First-principles data

Cu diffusion along the fcc-Al (001) Σ5 twist grain boundary
functional: RPBE
remark: the same calculation in r2SCAN missed its lab check
activation energy for migration of the Cu interstitial or interstitialcy along [310]: 0.52 eV